| Formula | Symmetry | System | Functional | Result |
|---|---|---|---|---|
| SrGa2O4 | P21/c | (010) facet, outermost layer O, subsurface 2 O | r2SCAN | energy of occupied surface states above the valence band maximum 1.21 eV; tensile surface stress τ averaged over in-plane directions 0.4 N/m |
| CoRh4Ga3 | Pmmm | (011) facet, outermost layer a half layer of CoRh, subsurface RhGa | r2SCAN | averaged surface energy E_surf 2.13 J m-2; isotropic part of the mean tensile surface stress 1.4 N/m |